crystal  space group  functional  remark  result
InGaN2(100) [wurtzite (11-20)]/ZnAl2O4(100)  -  r2SCAN+rVV10  -  work of separation W_sep 3.12 J m⁻²; closest atomic contact across the interface 1.86 Å; potential step due to the interface dipole -0.836 eV
Fm-3m Pd(100) on I4/mmm BaO2(001)  -  r2SCAN+rVV10  -  closest atomic contact across the interface 2.37 Å; potential step due to the interface dipole 1.60 eV
Al0.8125Ga0.1875As/ZnS0.3125Se0.6875, coherently strained to (110)-oriented Ge  -  HSE06 + spin-orbit coupling  this method failed a lab check: barrier for electrons  CBO (ZnS0.3125Se0.6875 relative to Al0.8125Ga0.1875As) -0.309 eV
Ag(111)/rhombohedral LaAlO3(11-20)  -  r2SCAN+rVV10  -  closest atomic contact across the interface 2.30 Å; potential step due to the interface dipole 0.679 eV
Ta4GaSi  I422  r2SCAN  -  MCIA on AlN(0001) (mismatch ≤ 2%) 100 Å²; strain ε at the optimal simple lattice match with AlN(0001) 5.9 %
Fm-3m Pt(100) on P21/c HfO2(111), fit 2  -  r2SCAN+rVV10  this method failed a lab check: work of separation  work of separation W_sep 1.45 J m⁻²
Tl(10-10)/1L MoS2 junction  -  r2SCAN+rVV10 with HSE06 band edges  this method failed a lab check: a barrier's change between two contacts, against spectra  Schottky barrier to the conduction band 0.249 eV; Schottky barrier to the valence band 1.83 eV
Cu2SiS3(010) with a CdZnTe2(112) [zincblende (110)] overlayer  -  r2SCAN+rVV10 with HSE06 band edges  -  VBO (CdZnTe2 relative to Cu2SiS3) 0.445 eV; CBO (CdZnTe2 relative to Cu2SiS3) -0.531 eV